Relaxed structures from a DFT study of the aqueous cleavage of the Si-O bond of SiF3-OAl(OH)2(H2O) (a cluster model of a silicate of Al) by HF; 3 further explicit waters

They can include metastable forms and fragments. Learned potentials proposed many of the starting structures.

The reactants' complex (1 Al, 4 F, 11 H, 7 O and 1 Si atoms, singlet), relaxed in B3LYP-D4 in a continuum of water:
24
pbc="F F F"
O 0.372 0.148 -2.312
Al 0.637 0.265 -0.602
O -0.96 -0.126 0.167
O 1.882 -0.807 0.064
O 1.032 1.848 0.014
Si 1.169 2.939 1.121
F 2.182 2.549 2.288
F -0.204 3.281 1.855
F 1.702 4.326 0.548
F 1.968 -0.946 2.45
O -2.484 -1.927 -0.856
O -1.457 -1.562 -3.321
O -0.66 -0.217 2.75
H 1.108 0.318 -2.916
H -1.564 -0.869 -0.195
H 1.959 -0.904 1.406
H 1.995 -1.685 -0.33
H -0.945 -0.161 1.181
H -2.274 -2.825 -0.555
H -2.181 -1.886 -1.804
H -2.046 -1.069 -3.912
H -0.779 -0.902 -3.015
H 0.298 -0.434 2.793
H -0.75 0.648 3.18

The products' complex (1 Al, 4 F, 11 H, 7 O and 1 Si atoms, singlet), relaxed in B3LYP-D4 in a continuum of water:
24
pbc="F F F"
O 0.57 0.92 0.472
Al -0.31 1.051 -1.186
O -0.775 2.651 -1.737
O -1.999 0.738 -0.267
O -0.508 -0.48 -2.022
Si -1 -2.213 1.938
F -1.245 -2.48 3.526
F -0.534 -0.604 2.314
F 0.503 -2.482 1.364
F -1.445 -3.795 1.579
O -2.197 -1.581 0.962
O 1.482 1.396 -1.984
O 3.155 0.489 -0.047
H 0.159 0.389 1.199
H -1.69 2.923 -1.596
H 3.488 -0.423 -0.036
H 0.208 -0.742 -2.613
H 1.548 0.739 0.468
H 3.863 1.034 0.335
H -2.117 -0.137 0.209
H -2.737 -2.235 0.493
H -2.335 1.431 0.322
H 1.649 2.323 -2.222
H 2.269 1.087 -1.472

An intermediate (1 Al, 4 F, 11 H, 7 O and 1 Si atoms, singlet), relaxed in B3LYP-D4 in a continuum of water:
24
pbc="F F F"
O 0.693 0.327 2.218
Al 1.414 0.436 0.532
O 0.332 1.666 -0.278
O 3.063 0.921 0.565
O 1.131 -1.097 -0.17
Si 0.128 -1.993 -1.065
F 0.588 -3.488 -1.536
F -1.351 -1.433 -1.499
F 0.726 -1.385 -2.566
F -0.633 -2.72 0.311
O 0.431 1.318 -2.851
O -1.553 -0.891 2.048
O -2.114 1.404 0.546
H 0.703 1.079 2.833
H 0.363 1.625 -1.295
H -1.318 -1.664 1.482
H 3.303 1.804 0.876
H -0.648 1.615 -0.002
H 1.211 1.712 -3.272
H 0.584 0.347 -2.871
H -2.02 -1.239 2.823
H -0.213 -0.146 2.282
H -2.076 0.567 1.061
H -2.745 1.238 -0.172

An intermediate (1 Al, 4 F, 11 H, 7 O and 1 Si atoms, singlet), relaxed in B3LYP-D4 in a continuum of water:
24
pbc="F F F"
O -1.67 0.398 0.509
Al 0.096 0.802 0.826
O 0.703 1.536 2.286
O 1.117 0.477 -0.704
O 0.34 -1.004 1.298
Si -0.009 -2.647 0.531
F -0.679 -3.164 1.994
F 1.527 -3.151 1.039
F 0.711 -2.048 -0.947
F -0.31 -4.125 -0.224
O -1.579 -2 0.013
O -0.236 2.601 0.126
O 0.543 2.42 -2.45
H -2.216 0.947 -0.074
H 0.954 0.979 3.033
H 1.237 2.985 -2.827
H 0.898 -1.128 2.078
H -1.762 -0.643 0.251
H -0.098 2.275 -3.165
H 1.015 1.065 -1.498
H -1.777 -2.192 -0.915
H 1.093 -0.48 -0.975
H 0.152 3.335 0.63
H -0.049 2.764 -0.833

An intermediate (1 Al, 4 F, 11 H, 7 O and 1 Si atoms, singlet), relaxed in B3LYP-D4 in a continuum of water:
24
pbc="F F F"
O -2.064 1.052 1.26
Al -0.46 -0.09 1.025
O -0.331 -0.405 2.742
O -1.25 -1.192 -0.13
O 1.215 -0.964 0.725
Si 2.235 -1.439 -0.681
F 3.019 -1.899 -2.09
F 3.62 -0.804 0.017
F 2.487 -2.941 0.03
F 1.855 0.084 -1.389
O 0.656 -2.114 -1.45
O 0.293 1.422 0.195
O -1.738 2.959 -0.62
H -2.238 1.752 0.582
H -1.005 -0.022 3.318
H -2.098 -0.947 -0.524
H 1.543 -1.357 1.547
H -2.908 0.62 1.466
H -1.794 3.903 -0.398
H -2.057 2.883 -1.534
H 0.583 -1.979 -2.408
H -0.224 -1.772 -0.998
H 0.97 1.152 -0.473
H -0.31 2.098 -0.214

An intermediate (1 Al, 4 F, 11 H, 7 O and 1 Si atoms, singlet), relaxed in B3LYP-D4 in a continuum of water:
24
pbc="F F F"
O -0.188 -0.89 1.627
Al 0.739 0.483 0.686
O 1.454 1.098 2.199
O -0.771 1.728 0.703
O -0.001 -0.215 -0.911
Si -1.596 -0.93 -1.534
F -1.408 0.089 -2.882
F -3.064 -1.51 -2.144
F -2.435 0.338 -0.698
F -0.728 -2.161 -2.32
O -1.729 -1.893 -0.064
O 1.67 1.804 -0.495
O 2.289 -0.691 0.325
H -0.613 -0.65 2.465
H 1.982 1.903 2.134
H 2.142 -1.488 -0.213
H -1.075 2.042 1.569
H 0.474 0.141 -1.676
H -1.481 -2.816 -0.219
H -0.88 -1.375 1.024
H 1.308 2.706 -0.496
H 2.632 1.895 -0.387
H -1.549 1.347 0.22
H 2.83 -0.956 1.087

An intermediate (1 Al, 4 F, 11 H, 7 O and 1 Si atoms, singlet), relaxed in B3LYP-D4 in a continuum of water:
24
pbc="F F F"
O -0.927 -1.556 -2.147
Al -0.195 -0.712 -0.748
O -0.253 -2.377 0.36
O 1.646 -1.228 -1.305
O 0.478 0.14 0.66
Si 1.65 0.901 1.429
F 2.934 0.093 0.546
F 2.27 2.319 0.882
F 0.564 1.822 2.416
F 2.309 0.298 2.803
O -1.986 -0.209 -0.161
O -1.998 1.849 1.486
O -0.028 0.98 -1.831
H -0.597 1.037 -2.617
H -0.938 -3.031 0.148
H 2.306 -0.775 -0.723
H -1.087 1.837 1.858
H -0.341 -2.109 -2.678
H -0.13 1.822 -1.356
H -0.267 -2.254 1.324
H -2.68 -0.118 -0.832
H 1.907 -1.066 -2.226
H -2.588 1.76 2.25
H -2.048 0.578 0.463

An intermediate (1 Al, 4 F, 11 H, 7 O and 1 Si atoms, singlet), relaxed in B3LYP-D4 in a continuum of water:
24
pbc="F F F"
O -1.389 -1.079 -1.313
Al -0.22 -1.529 -0.102
O -0.431 -3.143 0.465
O 1.417 -1.251 -0.887
O -0.366 -0.184 1.127
Si 0.604 -0.036 2.516
F 1.36 -1.471 2.024
F 2.034 0.737 2.477
F -0.19 1.374 2.924
F 0.177 -0.732 3.921
O 1.665 1.018 -1.976
O -1.853 1.736 0.466
O -1.013 1.433 -2.094
H -1.225 0.467 -1.946
H 0.131 -3.457 1.186
H 2.23 -1.525 -0.431
H -1.002 0.621 0.897
H -1.629 -1.731 -1.985
H -1.475 1.702 -2.902
H 0.717 1.299 -2.073
H 2.072 1.668 -1.382
H 1.58 -0.318 -1.324
H -1.619 1.842 -0.491
H -1.577 2.557 0.903
